Q: What does optB86b-vdW give for Zr6CoSn2 (space group P-62m)?
A: The electronic density of states near the Fermi level (within about 0.4 eV) is 1.077 states/eV per atom.

Q: What does PBEsol give for Hf4Ta3NbN4 (space group I4mm)?
A: The electronic density of states near the Fermi level (within about 0.4 eV) is 0.458 states/eV per atom, the VRH shear modulus G is 111.6 GPa, the modulus of elasticity (Hill average) is 289.1 GPa, the mixing enthalpy with respect to P4/nmm HfNbN and P4/nmm HfTaN is 0.042 meV per atom, the Poisson's ratio (Voigt–Reuss–Hill average) is 0.295 and the polycrystalline longitudinal elastic wave velocity vl is 5.228 km/s.

Task: estimate the r2SCAN result for germanium on the carbon site (site 2 of 2) in Mo2C (space group P-31m) (1 in 9).
Answer: electronic density of states near the Fermi level (within about 0.4 eV) 0.636 states/eV per atom

Task: estimate the PBEsol result for a neutral missing bismuth atom in Zr6RuBi2 (space group P31m) (27-atom cell).
Answer: electronic density of states near the Fermi level (within about 0.4 eV) 1.033 states/eV per atom

Task: estimate the PBEsol result for Nb5BGe3 (space group P6_3/mcm).
Answer: electronic density of states near the Fermi level (within about 0.4 eV) 0.485 states/eV per atom

Task: estimate the HSE06 result for Al substituting for B (site 2 of 2) in InB4Sb5 (space group Cm) (1 in 12).
Answer: electronic density of states near the Fermi level (within about 0.4 eV) 0.040 states/eV per atom

Task: estimate the HSE06 result for a neutral missing copper atom in SrMgCu2 (space group P6_3/mmc) (32-atom cell).
Answer: electronic density of states near the Fermi level (within about 0.4 eV) 0.423 states/eV per atom

Q: What does TM give for orthorhombic PtSi (space group Pnma)?
A: The electronic density of states near the Fermi level (within about 0.4 eV) is 0.241 states/eV per atom.

Task: estimate the r2SCAN result for ZrWAg (space group P4/nmm).
Answer: electronic density of states near the Fermi level (within about 0.4 eV) 0.594 states/eV per atom

Q: What does r2SCAN give for Cd substituting for Au in CaPd2Au4 (space group I4/mmm) (1 in 16)?
A: The electronic density of states near the Fermi level (within about 0.4 eV) is 0.314 states/eV per atom.

Task: estimate the HSE06 result for a neutral Cu-on-Ir antisite in IrCuO4 (space group I41md) (24-atom cell).
Answer: electronic density of states near the Fermi level (within about 0.4 eV) 0.339 states/eV per atom

Task: estimate the HSE06 result for Cu8Li3Zn3 (space group C2/m).
Answer: electronic density of states near the Fermi level (within about 0.4 eV) 0.228 states/eV per atom

Task: estimate the HSE06 result for lead on the indium site (site 1 of 2) in Sc12In3Sn (space group P4/mmm) (1 in 6) (remark: doubtful: the average over energy may be far from the value at the Fermi level itself, and can even change the other way).
Answer: electronic density of states near the Fermi level (within about 0.4 eV) 1.274 states/eV per atom

Q: What does r2SCAN give for a neutral copper-on-gallium antisite defect (5-fold site) in Ca2Cu4ZnGa3 (space group P-4m2) (30-atom cell)?
A: The electronic density of states near the Fermi level (within about 0.4 eV) is 0.447 states/eV per atom.

Task: estimate the r2SCAN-L result for Zr3NbC2N2 (space group P-6m2).
Answer: electronic density of states near the Fermi level (within about 0.4 eV) 0.316 states/eV per atom

Task: estimate the r2SCAN result for lutetium on the lanthanum site in La3Pt4 (space group R-3) (1 in 12).
Answer: electronic density of states near the Fermi level (within about 0.4 eV) 0.464 states/eV per atom

Q: What does optB86b-vdW give for a neutral tin-on-silver antisite defect (site 1 of 2) in Ag6InSn (space group P-6m2) (24-atom cell) (remark: doubtful)?
A: The electronic density of states near the Fermi level (within about 0.4 eV) is 0.304 states/eV per atom.

Task: estimate the HSE06 result for Mg5Sc6Al (space group Cmmm).
Answer: electronic density of states near the Fermi level (within about 0.4 eV) 0.703 states/eV per atom

Q: What does PBEsol give for a neutral vanadium-on-gold antisite defect in V5Au (space group Cmmm) (24-atom cell)?
A: The electronic density of states near the Fermi level (within about 0.4 eV) is 1.074 states/eV per atom.

Q: What does HISS give for a neutral missing zinc atom in Sc3Co2Zn3 (space group P-62m) (24-atom cell)?
A: The electronic density of states near the Fermi level (within about 0.4 eV) is 0.497 states/eV per atom.

Q: What does r2SCAN+D3(BJ)+SOC give for Cu substituting for Au (3-fold site) in Sr3Au4Al2 (space group C2/m) (1 in 12)?
A: The electronic density of states near the Fermi level (within about 0.4 eV) is 0.498 states/eV per atom.

Task: estimate the rVV10 result for Hf3ZrSeTe7 (space group Cm).
Answer: electronic density of states near the Fermi level (within about 0.4 eV) 0.289 states/eV per atom

Q: What does r2SCAN give for iron on the ruthenium site in Ta2W2Ru (space group I4/mmm) (1 in 5)?
A: The electronic density of states near the Fermi level (within about 0.4 eV) is 0.466 states/eV per atom, the degree of spin polarisation around EF is 8.45 %, the total spin magnetic moment of the cell is 1.897 Bohr magnetons and the maximum local spin moment is 2.215 Bohr magnetons.

Task: estimate the SOGGA result for Y3Zn2Al7 (space group R-3m) (remark: doubtful).
Answer: electronic density of states near the Fermi level (within about 0.4 eV) 0.350 states/eV per atom